WC predicts that ZrTiPt2Pd4 (P4/mmm) (remark: doubtful: it includes the strain energy of another functional's geometry) has an energy of mixing from ZrPtPd2 and TiPtPd2 in the P4/mmm structure of 5.508 meV/atom. HISS gives ZrTi3Pt4Pd8 (I4/mmm) an energy of mixing from ZrPtPd2 and TiPtPd2 in the P4/mmm structure of 4.202 meV/atom.